DFT results

orthorhombic Si₃Ti₂V (space group Amm2), (010) surface plane, t_film = 3.7 Å by DFT-r2SCAN → density of electronic states g(E) within roughly 0.2 eV on either side of the Fermi level 0.891 states/eV per atom
tetragonal Cr₂Rh₃Zn (space group P4/mmm) by DFT-PBEsol → density of electronic states g(E) within roughly 0.2 eV on either side of the Fermi level 1.072 states/eV per atom, spin polarization near the Fermi level 81.24 %, G_VRH 53.66 GPa, E_Hill 148.9 GPa, elastic stiffness c11 236.0 GPa, elastic stiffness c12 222.4 GPa
rhombohedral BiSc₂Se (space group R-3m), (10-10) surface plane, t_film = 5.7 Å by DFT-r2SCAN → density of electronic states g(E) within roughly 0.2 eV on either side of the Fermi level 0.588 states/eV per atom
tetragonal NbRu₃ (space group I4/mmm), (100) surface plane, t_film = 7.7 Å by DFT-r2SCAN → density of electronic states g(E) within roughly 0.2 eV on either side of the Fermi level 1.078 states/eV per atom
monoclinic Ge₄Ni₃ (space group C2/m), (001) surface plane, t_film = 14.0 Å by DFT-r2SCAN → density of electronic states g(E) within roughly 0.2 eV on either side of the Fermi level 0.515 states/eV per atom
AgOF (space group C2/m) by DFT-PBEsol → density of electronic states g(E) within roughly 0.2 eV on either side of the Fermi level 0.736 states/eV per atom
tetragonal Fe₂GaTi₃ (space group P4/mmm), (110) surface plane, t_film = 6.2 Å by rMS-RPBEl → density of electronic states g(E) within roughly 0.2 eV on either side of the Fermi level 0.856 states/eV per atom
tetragonal Pd₄Te (space group P-42₁c), (001) surface plane, t_film = 14.4 Å by vdW-DF2 → density of electronic states g(E) within roughly 0.2 eV on either side of the Fermi level 0.624 states/eV per atom
Sc5MoN6 (space group C2/m), (010) surface, 9.3 Å film by DFT-HSE06 → density of electronic states g(E) within roughly 0.2 eV on either side of the Fermi level 0.391 states/eV per atom
rhombohedral AgCu₂Ni (space group R3m), (11-20) surface plane, t_film = 6.6 Å by DFT-HSE06 → density of electronic states g(E) within roughly 0.2 eV on either side of the Fermi level 0.220 states/eV per atom, spin polarization near the Fermi level -2.66 %, max. atomic spin moment m_s 1.041 μB
tetragonal Ir₅Rh₄ (space group I4/mmm), (100) surface plane, t_film = 4.0 Å by DFT-HSE06 → density of electronic states g(E) within roughly 0.2 eV on either side of the Fermi level 0.883 states/eV per atom
tetragonal CuNi₃ (space group P4/mmm) by DFT-r2SCAN → density of electronic states g(E) within roughly 0.2 eV on either side of the Fermi level 0.962 states/eV per atom, average Fermi velocity 3.039 10⁵ m/s, spin polarization near the Fermi level -67.38 %, max. atomic spin moment m_s 0.777 μB
tetragonal CoFe₃ (space group P4/nmm), (100) surface plane, t_film = 5.6 Å by DFT-PBEsol → density of electronic states g(E) within roughly 0.2 eV on either side of the Fermi level 1.120 states/eV per atom, spin polarization near the Fermi level -51.21 %, max. atomic spin moment m_s 2.901 μB
monoclinic Au₄HfSc (space group C2/m) by DFT-HSE06 → density of electronic states g(E) within roughly 0.2 eV on either side of the Fermi level 0.112 states/eV per atom
tetragonal Hf₂NbTe₂ (space group I4/mmm), freestanding sheet, 1L by r²SCAN+D3(BJ) (remark: doubtful) → density of electronic states g(E) within roughly 0.2 eV on either side of the Fermi level 0.531 states/eV per atom
orthorhombic NiSiV (space group Pnma), (010) surface plane, t_film = 7.0 Å by DFT-r2SCAN (remark: doubtful) → density of electronic states g(E) within roughly 0.2 eV on either side of the Fermi level 0.608 states/eV per atom, spin polarization near the Fermi level 27.43 %, max. atomic spin moment m_s 2.113 μB
tetragonal Ir₃Ru (space group P4/mmm), (110) surface plane, t_film = 5.7 Å by r²SCAN+SOC (remark: doubtful) → density of electronic states g(E) within roughly 0.2 eV on either side of the Fermi level 1.188 states/eV per atom
rhombohedral Al₄PtRu₃ (space group R-3m), (11-20) surface plane, t_film = 6.3 Å by DFT-r2SCAN → density of electronic states g(E) within roughly 0.2 eV on either side of the Fermi level 0.617 states/eV per atom
ScInO (space group R-3m), (10-11) surface, 11.8 Å film by v2-sregTM (remark: doubtful) → density of electronic states g(E) within roughly 0.2 eV on either side of the Fermi level 0.272 states/eV per atom
Cu2Al, (10-10) film, about 11 Å thick ({211} on the underlying cubic axes), with Pt for the outermost Al by DFT-PBEsol → density of electronic states g(E) within roughly 0.2 eV on either side of the Fermi level 0.353 states/eV per atom
hexagonal CoGeMn (space group P6₃/mmc), (10-10) surface plane, t_film = 10.4 Å by DFT-PBEsol → density of electronic states g(E) within roughly 0.2 eV on either side of the Fermi level 0.875 states/eV per atom, spin polarization near the Fermi level -16.10 %, max. atomic spin moment m_s 2.678 μB
orthorhombic GaTi₂ (space group Cmcm), (001) surface plane, t_film = 6.8 Å by mBEEF → density of electronic states g(E) within roughly 0.2 eV on either side of the Fermi level 1.377 states/eV per atom
rhombohedral MnNiSTe (space group R3m) by r²SCAN+rVV10 → density of electronic states g(E) within roughly 0.2 eV on either side of the Fermi level 0.440 states/eV per atom, average Fermi velocity 4.218 10⁵ m/s, spin polarization near the Fermi level 33.09 %, max. atomic spin moment m_s 4.096 μB
tetragonal HfInPd₂ (space group P4/mmm) by DFT-r2SCAN → density of electronic states g(E) within roughly 0.2 eV on either side of the Fermi level 0.458 states/eV per atom, average Fermi velocity 4.601 10⁵ m/s
cubic Au₂GaMn (space group Fm-3m), (110) surface plane, t_film = 4.5 Å by DFT-HSE06 → density of electronic states g(E) within roughly 0.2 eV on either side of the Fermi level 0.279 states/eV per atom, max. atomic spin moment m_s 4.583 μB
rhombohedral Hf₆NO (space group R-3) by DFT-HSE06 → density of electronic states g(E) within roughly 0.2 eV on either side of the Fermi level 0.289 states/eV per atom
tetragonal CrV₃ (space group P4/mmm), (110) surface plane, t_film = 6.2 Å by SG4 → density of electronic states g(E) within roughly 0.2 eV on either side of the Fermi level 1.543 states/eV per atom
Co3Si (space group I4/mcm), (101) surface, 6.0 Å film by DFT-PBEsol → density of electronic states g(E) within roughly 0.2 eV on either side of the Fermi level 1.476 states/eV per atom, spin polarization near the Fermi level -55.99 %, max. atomic spin moment m_s 1.361 μB
SrMgAu2Ga2 (space group P-3m1), (10-10) surface, 7.7 Å film by DFT-r2SCAN (remark: doubtful) → density of electronic states g(E) within roughly 0.2 eV on either side of the Fermi level 0.537 states/eV per atom
hexagonal B₄CaNb (space group P6/mmm), (11-20) surface plane, t_film = 7.7 Å by DFT-PBEsol → density of electronic states g(E) within roughly 0.2 eV on either side of the Fermi level 0.411 states/eV per atom
hexagonal Pd₂Sc₃Zn₃ (space group P-62m) by r²SCAN+D3(BJ) → density of electronic states g(E) within roughly 0.2 eV on either side of the Fermi level 0.583 states/eV per atom
Pt3CuAl6 (space group P3m1), (11-20) surface, 8.4 Å film by r²SCAN+SOC (remark: doubtful) → density of electronic states g(E) within roughly 0.2 eV on either side of the Fermi level 0.332 states/eV per atom